DFT results

DD-PBE0 on HSE06 geometries run on Si, Fe–H complex (Feᵢ–Hᵢ), charge 0, spin 3/2, about Cs symmetry, nucleus: Si with 1 H at 1.58 Å, 3 Si at 2.32 to 2.39 Å and 1 Fe at 2.39 Å, 2.39 Å from the atom with the most spin finished: net spin on the atom (in its Voronoi cell) = 0.035 electrons